{"formula": "BiScBa2O6", "sg": "No. 225", "case": "neutral O vacancy defect, 30-atom simulation cell", "xc": "LDA", "computed maximum bandgap in the neighbourhood of the Fermi energy [eV]": 1.483, "computed energy separation between the highest filled and lowest empty states [eV]": 1.483}
{"formula": "AlPt2Ba2(10-10)", "sg": "No. 166", "case": "6.3 Å thick film", "xc": "HSE", "computed band gap [eV]": 0.00}
{"formula": "Pt6ScMg8(0001)", "sg": "No. 148", "case": "10.8 Å thick film", "xc": "r²SCAN", "avg. NN distance rNN [angstrom]": 2.688, "distance between the top and bottom atomic planes of the slab [angstrom]": 9.120, "minimum interatomic distance [angstrom]": 2.686}
{"formula": "Ti5Ni3", "sg": "P4/mmm", "case": "(110) surface, 8.4 Å film", "xc": "HSE", "remark": "doubtful: it includes the strain energy of another functional's geometry", "γ_surf [J m-2]": 1.90}
{"formula": "AgCaAsO4", "sg": "No. 82", "xc": "GGA-PBEsol", "directionally averaged hole effective mass (harmonic mean) [m_0]": 4.634, "shear modulus (VRH average) [GPa]": 5.41, "E_Hill [GPa]": 15.67, "elastic stiffness coefficient c11 [GPa]": 73.86, "elastic stiffness coefficient c12 [GPa]": 55.57}
{"formula": "BiTiHf(0 0 1)", "sg": "No. 62", "case": "9.1 Å thick film", "xc": "HSE", "computed band gap [eV]": 0.00}
{"formula": "WAlN2", "sg": "P3m1", "xc": "r²SCAN", "formation enthalpy [eV atom⁻¹]": -0.83}
{"formula": "CuAgAsO4", "sg": "No. 82", "xc": "HSE", "remark": "doubtful: it relaxed to a cell whose proportions differ from the given one's by over 8%", "computed band gap [eV]": 2.75}
{"formula": "BaRh2GaAs", "sg": "I4mm", "case": "(100) surface, 6.3 Å film", "xc": "r2SCAN+SOC", "average DOS within approximately ±0.2 eV of the Fermi level [states/eV per atom]": 0.665}
{"formula": "AlAgTeSe", "sg": "No. 24", "xc": "optPBE-vdW", "computed band gap [eV]": 0.58}
{"formula": "Sr8Sb5Te", "sg": "No. 82", "xc": "HSE", "average DOS within approximately ±0.4 eV of the Fermi level [states/eV per atom]": 0.491}
{"formula": "Ag2CuVTe4", "sg": "P-42m", "case": "neutral Cu vacancy, 32-atom cell", "xc": "r²SCAN", "average outward displacement of the defect's nearest neighbors [angstrom]": -0.166, "maximum host-atom displacement Δr_max [angstrom]": 0.171}
{"formula": "PtRb2Te2", "sg": "No. 12", "case": "Fe-on-Pt substitution, on 1 of 7 sublattice sites", "xc": "HSE", "remark": "doubtful: the run may have ended in a false, metastable or unconverged electronic or spin state", "computed maximum bandgap in the neighbourhood of the Fermi energy [eV]": 1.612, "computed energy separation between the highest filled and lowest empty states [eV]": 1.612, "net magnetic moment of the simulation cell (spin only) [Bohr magnetons]": 2, "largest local spin magnetic moment μ_spin [Bohr magnetons]": 2.281}
{"formula": "LaCN2F(1 1 0)", "sg": "No. 11", "case": "6.3 Å thick film", "xc": "GGA-PBEsol", "remark": "doubtful: the cells may differ in a second way, such as a distortion that only some of them made, so their differences needn't come from the stated change", "CBM depth below vacuum [eV]": 2.08}
{"formula": "GaAgSc(10-10)", "sg": "No. 189", "case": "19.2 Å thick film", "xc": "GGA-PBEsol", "remark": "doubtful", "average DOS within approximately ±0.2 eV of the Fermi level [states/eV per atom]": 0.546}
{"formula": "LaY2Ga6", "sg": "R-3m", "xc": "GGA-PBEsol", "average DOS within approximately ±0.4 eV of the Fermi level [states/eV per atom]": 0.479, "shear modulus (VRH average) [GPa]": 57.84, "E_Hill [GPa]": 139.5, "maximum phonon frequency at Γ (simulation cell) [cm⁻¹]": 275.5, "mixing enthalpy with respect to P6/mmm LaGa2 and P6/mmm YGa2 [meV atom⁻¹]": 9.530, "ν_VRH": 0.206}
{"formula": "GaNi4Fe2Mn", "sg": "No. 38", "xc": "GGA-PBEsol", "formation enthalpy [eV atom⁻¹]": -0.08}
{"formula": "NiTi2(1 0 1)", "sg": "No. 140", "case": "13.2 Å thick film", "xc": "BEEF-vdW", "average DOS within approximately ±0.2 eV of the Fermi level [states/eV per atom]": 1.494}
{"formula": "IrFr3F6(1 1 0)", "sg": "No. 225", "case": "6.8 Å thick film", "xc": "r2SCAN+D3(BJ)", "remark": "doubtful: the cells may differ in a second way, such as a distortion that only some of them made, so their differences needn't come from the stated change", "CBM depth below vacuum [eV]": 1.23}
{"formula": "Pt2B(0 1 0)", "sg": "No. 58", "case": "11.2 Å thick film", "xc": "PET-OMat-S (machine-learned potential)", "γ_surf [J m-2]": 1.76}
{"formula": "Cu5Au2Pd4(0 0 1)", "sg": "No. 12", "case": "11.6 Å thick film", "xc": "GGA-PBEsol", "WF [eV]": 4.80}
{"formula": "ordered PbTe0.5Se0.5", "sg": "No. 51", "xc": "PET-OMAD-S (machine-learned potential)", "mixing enthalpy with respect to Cmcm PbTe and Cmcm PbSe [meV atom⁻¹]": 28.71}
{"formula": "CoPS(0 1 0)", "sg": "No. 14", "case": "5.3 Å thick film", "xc": "r2SCAN+rVV10", "ionisation energy [eV]": 5.18}
{"formula": "ScNiP", "sg": "Pnma", "case": "(001) surface, 14.0 Å film", "xc": "r²SCAN", "WF [eV]": 2.87}
{"formula": "Ir2TaScCa(1 0 0)", "sg": "No. 119", "case": "6.5 Å thick film", "xc": "r²SCAN", "γ_surf [J m-2]": 1.69}
{"formula": "Sr2Pd3Au3Ga2", "sg": "C2/m", "xc": "r²SCAN", "formation enthalpy [eV atom⁻¹]": -0.65}
{"formula": "cubic perovskite BaNbO3", "sg": "Pm-3m", "xc": "HSE", "remark": "doubtful", "average DOS within approximately ±0.4 eV of the Fermi level [states/eV per atom]": 0.249}
{"formula": "PtY2", "sg": "No. 62", "xc": "HSE", "computed band gap [eV]": 0.00}
{"formula": "CsCl-type CoSi", "sg": "Pm-3m", "case": "Zn substituting for Si, 1 in 16", "xc": "GGA-PBEsol", "average DOS within approximately ±0.4 eV of the Fermi level [states/eV per atom]": 0.636, "spin polarisation of the electronic states near the Fermi level [%]": -33.04, "net magnetic moment of the simulation cell (spin only) [Bohr magnetons]": 8.371, "largest local spin magnetic moment μ_spin [Bohr magnetons]": 0.584}
{"formula": "Ba3In2O5Se", "sg": "P4/mmm", "case": "Bi substituting for Se, 1 in 4", "xc": "GGA-PBEsol", "remark": "doubtful", "substitutional energy [eV]": 2.85}
{"formula": "tetragonal YSi2", "case": "Ta-on-Y substitution, dopant: Ta, 25%", "xc": "PBEsol+SOC", "average DOS within approximately ±0.4 eV of the Fermi level [states/eV per atom]": 0.374}
{"formula": "Pb6STe5", "sg": "P-3m1", "case": "Sb substituting for Pb (site 2 of 3), 1 in 24", "xc": "r²SCAN", "remark": "doubtful", "substitutional energy [eV]": 1.59}